Calculated properties

[DFT-r2SCAN] Be4N4Np (I4/m, #87): shear elastic modulus = 138.6 GPa, Young's modulus of elasticity = 342 GPa
[r²SCAN+rVV10] KMo2O8V (P-3m1, #164) (remark: the magnetic order is undecided): net magnetization = 0.00 Bohr magnetons per atom